Task: estimate the r2SCAN result for a neutral missing Si atom (Va(Si)) (next to 2 Si, 4 Ta and 2 Ti) in monoclinic Si8 Ta2 Ti1 V1 [C2, monoclinic] (supercell size: 36 atoms).
Answer: electronic DOS in a window of about ±0.4 eV centered on the Fermi energy 0.380 states/eV per atom

Task: estimate the LDA result for neutral Sc on the Ga site (Sc(Ga)) in cubic Ga2 O1 Sc6 [Fm-3m, cubic] (supercell size: 36 atoms).
Answer: electronic DOS in a window of about ±0.4 eV centered on the Fermi energy 0.976 states/eV per atom

Task: estimate the r2SCAN result for the neutral O interstitial (O(i)) in monoclinic Mo1 Nb10 [C2/m, monoclinic] (supercell size: 33 atoms).
Answer: electronic DOS in a window of about ±0.4 eV centered on the Fermi energy 1.065 states/eV per atom

Q: What does r2SCAN give for a neutral native Se interstitial (Se(i)) in tetragonal Se4 Si1 Y5 [I4/m, tetragonal] (supercell size: 30 atoms)?
A: The electronic DOS in a window of about ±0.4 eV centered on the Fermi energy is 0.345 states/eV per atom.

Task: estimate the r2SCAN result for orthorhombic Co5 Fe1 Ga6 [Immm, orthorhombic].
Answer: electronic DOS in a window of about ±0.4 eV centered on the Fermi energy 0.401 states/eV per atom

Task: estimate the PBEsol result for neutral Pt on the Ca site (Pt(Ca)) in monoclinic Ca2 Pd1 Pt8 Sr1 [C2/m, monoclinic] (supercell size: 36 atoms).
Answer: electronic DOS in a window of about ±0.4 eV centered on the Fermi energy 0.652 states/eV per atom

Q: What does LDA give for neutral Zr on the Ti site (Zr(Ti)) (7-fold site) in monoclinic Ge1 Si1 Ti1 Zr1 [Pm, monoclinic] (supercell size: 32 atoms) (remark: doubtful: the average over energy may be far from the value at the Fermi level itself, and can even change the other way)?
A: The electronic DOS in a window of about ±0.4 eV centered on the Fermi energy is 0.424 states/eV per atom.

Q: What does PBEsol give for a Fe-for-Cr substitution (Fe(Cr)) in tetragonal Ag1 Cr1 Ti2 [P4/mmm, tetragonal] (Fe doping level: 12.5%)?
A: The electronic DOS in a window of about ±0.4 eV centered on the Fermi energy is 0.939 states/eV per atom.

Q: What does r²SCAN+SOC give for orthorhombic Ca5 Sb1 Zn2 [Fmmm, orthorhombic]?
A: The electronic DOS in a window of about ±0.4 eV centered on the Fermi energy is 0.823 states/eV per atom.

Q: What does r2SCAN give for a neutral missing Pd atom (v(Pd)) (4-fold site) in tetragonal Cu1 Ga4 Pd3 Y2 [P-4m2, tetragonal] (supercell size: 30 atoms)?
A: The electronic DOS in a window of about ±0.4 eV centered on the Fermi energy is 0.485 states/eV per atom.

Task: estimate the PBEsol result for neutral Fe on the Pt site (Fe(Pt)) in cubic Fe2 Pt1 [Fd-3m, cubic] (supercell size: 24 atoms).
Answer: electronic DOS in a window of about ±0.4 eV centered on the Fermi energy 0.921 states/eV per atom, spin polarization ratio near the Fermi energy -3.13 %, total spin magnetic moment of the cell 41 μ_B and largest local magnetic moment (spin contribution) 2.793 μ_B

Task: estimate the PBEsol result for an Al-for-In substitution (Al(In)) in cubic In1 Ni4 Zr1 [F-43m, cubic] (1 in every 4 substituted).
Answer: electronic DOS in a window of about ±0.4 eV centered on the Fermi energy 0.824 states/eV per atom